HgZn2 (Cmmm, orthorhombic) was studied in r²SCAN, where its net magnetic moment equals 0.00 μB per atom.
Within PBEsol, with HSE06's band energies, LiAlTe2 (I-42d) (carriers: holes) is found to have a hole mobility from full matrix elements, along the best axis of 140 cm²/(V s), a hole mobility in the basal plane, where the crystal is tetragonal, trigonal or hexagonal of 96 cm²/(V s), a hole mobility along c, where the crystal is tetragonal, trigonal or hexagonal of 140 cm²/(V s), a weighted hole mobility, the mobility times the density-of-states mass to the power 3/2 of 48 cm²/(V s), a momentum relaxation time of holes of 41 fs and a size of the Seebeck coefficient with 10¹⁸ holes per cm³, by that model of 370 μV/K.
Sr2PdTiO6 (R-3, rhombohedral) was studied in r²SCAN (remark: without LO-TO splitting), where its highest zone-center phonon frequency equals 823 cm⁻¹.
Nb2O3BrCl3 (Pna21, orthorhombic) was studied in an optimally tuned hybrid with spin-orbit coupling, where its theoretical band gap equals 4.71 eV.
Tl2ZrTeO6 (Fm-3m, cubic) was studied in r²SCAN, where its net magnetic moment equals 0.00 μB per atom.
CdAlSiAs3 (C2221, orthorhombic) was studied in r²SCAN+rVV10, where its static dielectric constant equals 12.3.
Within r²SCAN, Mg3InSb3 (C2221, orthorhombic) is found to have an electronic permittivity by r2SCAN of 11.33.
Within r²SCAN+rVV10, Al(SCN)Cl2 (Pmc21) is found to have a density of 2.29 g/cm³, an energy above competing phases of 122 meV/atom and a cohesive energy of 4.55 eV/atom.
Within r²SCAN+rVV10 with independent particles and r²SCAN+rVV10's gap, at long wavelengths, Tl2SBr6 (Fm-3m) is found to have a long-wave birefringence by independent particles of 0.000 and a long-wave refractive index by independent particles of 2.86.
In the lab, Pb3Se2Br2 (cubic) shows a density of 7.707 g/cm³ (X-ray density). Pb3Se2Br2 (R-3m, rhombohedral) was studied in optB86b-vdW, where its density equals 7.03 g/cm³ and its energy above competing phases equals 20 meV/atom.
Within r²SCAN, D019 MoRh3 is found to have a formation energy of -0.26 eV per atom.
Within HSE06, stannite-type Cu2CdSiTe4 is found to have a formation energy of -0.31 eV per atom.